DFT results

Task: estimate the BEEF-vdW result for YHfPt4Si2 (P-6m2, No. 187).
Answer: average DOS within approximately ±0.2 eV of the Fermi level 0.212 states/eV per atom

Task: estimate the r2SCAN+SOC result for Ti6GaAs2 (P-62m).
Answer: average DOS within approximately ±0.2 eV of the Fermi level 0.399 states/eV per atom

Q: What does WC give for CaZnGe (P4/nmm, No. 129)?
A: The average DOS within approximately ±0.2 eV of the Fermi level is 0.174 states/eV per atom.

Task: estimate the TM result for Ca2AuSi (Fm-3m, No. 225).
Answer: average DOS within approximately ±0.2 eV of the Fermi level 0.472 states/eV per atom and mean Fermi velocity ⟨v_F⟩ 5.988 10⁵ m/s

Q: What does r2SCAN-L give for VRuRhPt (Pmmm, No. 47)?
A: The average DOS within approximately ±0.2 eV of the Fermi level is 0.621 states/eV per atom and the mean Fermi velocity ⟨v_F⟩ is 4.539 10⁵ m/s.

Q: What does r²SCAN give for V2Co3 (Immm, No. 71) (under an applied pressure of 12 GPa)?
A: The average DOS within approximately ±0.2 eV of the Fermi level is 1.042 states/eV per atom.

Task: estimate the LDA result for TaPt2SSe5 (P3m1, No. 156) ((0001) in-plane biaxial strain of +0.8%).
Answer: average DOS within approximately ±0.2 eV of the Fermi level 0.291 states/eV per atom

Task: estimate the LDA result for LuAl2Si2 (P-3m1, No. 164) ((0001) in-plane biaxial strain of -1.6%).
Answer: average DOS within approximately ±0.2 eV of the Fermi level 0.332 states/eV per atom

Task: estimate the HSE06 result for YHf2N3 (I4/mmm, No. 139).
Answer: average DOS within approximately ±0.2 eV of the Fermi level 0.190 states/eV per atom, arithmetic mean of the Voigt and Reuss shear moduli 177.4 GPa, aggregate Young's modulus Y (VRH) 427.6 GPa, C11 457.6 GPa, C12 163.3 GPa and C13 98.84 GPa

Task: estimate the BEEF-vdW result for Ti2Cd (I4/mmm, No. 139) (same cell size and shape as Ti2Ir).
Answer: average DOS within approximately ±0.2 eV of the Fermi level 0.977 states/eV per atom and mean Fermi velocity ⟨v_F⟩ 2.805 10⁵ m/s

Task: estimate the r2SCAN+rVV10+SOC result for Ca2Ge4AsP3 (Pm).
Answer: average DOS within approximately ±0.2 eV of the Fermi level 0.060 states/eV per atom

Task: estimate the rMS-RPBEl result for CaYRh2 (Fm-3m, No. 225) (same cell size and shape as CaYPt2).
Answer: average DOS within approximately ±0.2 eV of the Fermi level 0.397 states/eV per atom and mean Fermi velocity ⟨v_F⟩ 7.604 10⁵ m/s

Q: What does r2SCAN+D3(BJ)-ATM give for Ca2MgGa3 (R-3m, No. 166)?
A: The average DOS within approximately ±0.2 eV of the Fermi level is 0.421 states/eV per atom.

Q: What does PBEsol give for TiRu2RhAl2 (Cmmm, No. 65) (+1.2% [010] uniaxial strain)?
A: The average DOS within approximately ±0.2 eV of the Fermi level is 0.413 states/eV per atom, the strain energy is 1.721 meV atom⁻¹ and the σ_uniaxial (tensile > 0) is 3.407 GPa.

Q: What does r²SCAN give for Cu3AlS4 (I-42m, No. 121) (+1.5% [001] uniaxial strain)?
A: The average DOS within approximately ±0.2 eV of the Fermi level is 0.690 states/eV per atom, the strain energy is 0.598 meV atom⁻¹ and the σ_uniaxial (tensile > 0) is 0.807 GPa.

Task: estimate the PBEsol result for AgSF6 (Fm-3m, No. 225).
Answer: average DOS within approximately ±0.2 eV of the Fermi level 0.173 states/eV per atom, arithmetic mean of the Voigt and Reuss shear moduli 9.86 GPa, aggregate Young's modulus Y (VRH) 27.20 GPa, C11 79.04 GPa, C12 17.10 GPa and C44 3.40 GPa